Calculated properties

r2SCAN meta-GGA gives the defect pair of copper and off-center oxygen, each replacing one nickel atom, in cubic nickel monoaluminide (space group Pm-3m, #221) (isostructural with CsCl, 108 sites per supercell, pair at 4.94 Å with a nominal site separation of 4.05 Å, coordination shells sharing no host atoms, 4 aluminum and 1 nickel atoms around the oxygen) a shortest O-Al interatomic distance of 1.97 Å and a distance of the oxygen atom from its nominal lattice position of 1.17 Å.